r2SCAN predicts that a threefold-coordinated Si atom with one dangling bond and three C neighbours, near the interface between SiO$_{2}$ and the polar (0001) and (000-1) faces of 4H-SiC (model no. 3) (0.6 Å into the 4H-SiC from interface 1, the Si face, (0001), of 4H-SiC against SiO2, total charge +1, reaction: Si-H → bare Si + H in a nearby bond) (remark: one path at one site in one model; the bonds that change differ from those named; the same calculation in HSE06 missed its lab check) has an energy of the transition state relative to the neutral passivated site alone and a hole at the valence edge of 4H-SiC of 2.33 eV and an energy of the final state relative to the neutral passivated site alone and a hole at the valence edge of 4H-SiC of 1.36 eV.
r2SCAN predicts that a C dangling bond (backed by three Si) near the interface of Al2O3 on 4H-SiC(0001) (1.0 Å into the 4H-SiC from interface 2, the C face, (000-1), of 4H-SiC against Al2O3, total charge +1, reaction: C-H → bare C + H in a nearby bond) (remark: one path at one site in one model; the same calculation in HSE06 missed its lab check) has an energy of the transition state relative to the neutral passivated site alone and a hole at the valence edge of 4H-SiC of 2.97 eV.